Simulation summary

| compound | method | −ΔE_ads(NH3) [kJ/mol] | −ΔE_ads(H2O) [kJ/mol] | ρ_calc [g/cm^3] | PLD [Å] |
|---|---|---|---|---|---|
| Ge-substituted ATO-type GaPO4 in the H form | PBE-D3 | 125 | 74.2 | 2.92 | 4.0 |